## BeZn5Te6 in No. 156
DD-RSH-CAM results
computed smallest direct gap: 2.775 eV